Simulation summary

| Crystal | Space group | Method | Result |
|---|---|---|---|
| rhombohedral K2Ge(IO3)6 | R-3 | r2SCAN | Fröhlich α (electrons) 3.59; polaron binding energy for electrons 168 meV; effective mass of the electron polaron 2.7 m0; dimensionless Fröhlich hole–phonon coupling constant 12.0; mean polar LO phonon energy 45 meV |
| CaMnO3 | Pnma | r²SCAN+U | root-mean-square displacement of Ca along one axis at 0 K 0.046 Å; root-mean-square displacement of Mn along one axis at 0 K 0.034 Å; root-mean-square displacement of O along one axis at 0 K 0.055 Å |